DFT results

Q: What does HSE06 hybrid DFT give for Ba₃Sc₂Bi₄ (space group C2/m) (+1.5% biaxial strain in the (100) plane)?
A: The computed band gap is 0.80 eV.

Q: What does DFT (PBEsol) give for Zr₂FeN (space group P6₃/mmc)?
A: The density is 7.325 g/cm³, the mean distance to the nearest neighbour is 2.371 Å, the lattice constant a is 3.172 Å, the lattice constant c is 13.12 Å and the mean distance from the Zr site to its 3 nearest neighbours is 2.274 Å.

Task: estimate the HSE06 hybrid DFT result for KScSe₂ (space group P3m1) (remark: doubtful).
Answer: hole mass (harmonic mean over directions) 0.448 m_e

Task: estimate the r2SCAN meta-GGA result for MgAgZn2Te4 (space group Ama2) (on the lattice of MgAgZn2Se4).
Answer: elastic Debye temperature 198.3 K

Q: What does PBEsol+DMFT give for AgCrRh2 (space group P4/mmm)?
A: The largest lasting moment of a d shell in the paramagnet is 0.779 μB, the largest instantaneous moment of a d shell is 2.226 μB and the mass enhancement of the quasiparticles is 1.448.

Q: What does HSE06 hybrid DFT give for CuBSi₄N₄ (space group P-43m)?
A: The density is 1.608 g/cm³, the mean distance to the nearest neighbour is 1.632 Å, the lattice constant a is 6.305 Å and the mean distance from the Si site to its first shell of neighbours is 1.551 Å.

Q: What does HSE06 hybrid DFT give for Ta3W3Mo2 (space group Immm) (+2.4% uniaxial strain along [001])?
A: The volume is 16.5 Å³/atom.

Q: What does mTASK give for Sb2SSe2 (space group C2/m) (at 0.5 GPa) (remark: doubtful)?
A: The hole mass (harmonic mean over directions) is 0.470 m_e.

Task: estimate the r2SCAN meta-GGA result for CaCu₂O₃ (space group Pmmn) (-3% uniaxial strain along [100]) (remark: doubtful).
Answer: uniaxial stress, positive in tension -3.587 GPa

Task: estimate the rMS-RPBEl result for HfTaNb₄B₈ (space group C2/m).
Answer: density of states within about 0.4 eV of the Fermi level 0.247 states/eV per atom

Task: estimate the HSE06 hybrid DFT result for Rb₂O (rubidium oxide) (space group Fm-3m) (on the lattice of K2O).
Answer: bulk modulus 55 GPa

Task: estimate the optB86b-vdW result for LiNbFeSn (space group F-43m).
Answer: lowest optical phonon at the zone centre (negative if imaginary) 191.8 cm⁻¹

Q: What does r2SCAN meta-GGA give for KAlTe₂ (space group C2/c)?
A: The elastic Debye temperature is 138.8 K.

Task: estimate the sX-LDA result for LuAlH6 (space group R-3m).
Answer: computed smallest direct gap 3.405 eV

Q: What does MACE-MPA-0+D3(BJ) (machine-learned potential) give for SrSn₃Ti₄O₁₂ (space group Amm2) (at 8 GPa)?
A: The volume is 11.9 Å³/atom.

Q: What does r2SCAN-L give for Sb2Ga2NAs3 (space group P3m1)?
A: The density of states within about 0.2 eV of the Fermi level is 0.215 states/eV per atom.

Q: What does HSE06 hybrid DFT give for zincblende cadmium selenide (space group F-43m) (+0.75% uniaxial strain along [111])?
A: The computed band gap is 1.47 eV.
Experimentally, unstrained CdSe (sphalerite, F-43m) has a band gap of 1.7 eV (300 K, direct).

Q: What does r2SCAN meta-GGA give for InSbSTe₂ (space group Imm2) (remark: doubtful: it relaxed to a cell whose proportions differ from the given one's by over 8%)?
A: The volume is 29.7 Å³/atom.

Q: What does MACE-MPA-0 (machine-learned potential) give for Pb2HfNbO6 (space group P4/mmm) (remark: without LO-TO splitting)?
A: The highest zone-center phonon frequency is 628 cm-1.

Task: estimate the PBEsol+D3(BJ) result for Al5PAs3Sb (space group C2) (C2 order with 50% unlike pairs).
Answer: formation energy -0.30 eV/atom

Task: estimate the vdW-DF-cx result for BaHgZn2 (space group R3m).
Answer: formation energy -0.27 eV/atom

Task: estimate the vdW-DF3-opt2 result for K₂OsO₂F₄ (space group C2/m).
Answer: computed smallest direct gap 1.353 eV

Q: What does HLE17 give for ScB₃N₄ (space group Cm) (remark: doubtful)?
A: The mean electron effective mass is 0.84 m_e.

Q: What does MACE-MPA-0 (machine-learned potential) give for TiSi₄C₅ (space group R3m)?
A: The shear modulus (Hill average) is 115.1 GPa, the Young's modulus (Hill average) is 290.0 GPa, the elastic constant C11 is 385.0 GPa, the elastic constant C12 is 132.2 GPa, the elastic constant C13 is 97.53 GPa and the elastic constant C33 is 385.3 GPa.

Q: What does SevenNet-0 (machine-learned potential) give for Rb₄AuH₃ (space group Fmmm)?
A: The shear modulus (Hill average) is 5.31 GPa, the Young's modulus (Hill average) is 13.42 GPa, the Poisson's ratio (Hill average) is 0.264, the longitudinal speed of sound in a polycrystal is 2.234 km/s, the transverse speed of sound in a polycrystal is 1.265 km/s and the elastic Debye temperature is 129.4 K.

Task: estimate the r2SCAN meta-GGA result for NaScAg2Cl6 (space group R3) (at 3 GPa).
Answer: volume 22.1 Å³/atom

Task: estimate the PBEsol+DMFT result for Ta₂W₄Mo (space group R-3m).
Answer: largest lasting moment of a d shell in the paramagnet 0.076 μB, largest instantaneous moment of a d shell 1.706 μB and mass enhancement of the quasiparticles 1.011

Task: estimate the DFT-LDA result for PdPtSe₂O₆ (space group P-1) (-2% uniaxial strain along [001]).
Answer: computed band gap 0.76 eV

Task: estimate the BLYP+D3 result for In4Al3P5As2 (space group R3m).
Answer: computed band gap 1.07 eV

Q: What does r2SCAN+D3(BJ) give for GeCl3 (space group R-3) (at 3 GPa)?
A: The computed smallest direct gap is 4.103 eV.

Q: What does HSE06 hybrid DFT give for RuIrNi₃Al₅ (space group Cm)?
A: The density of states within about 0.2 eV of the Fermi level is 0.339 states/eV per atom.

Q: What does B3LYP give for Mg₂Sb₂O₇ (space group C2/m)?
A: The computed band gap is 4.14 eV.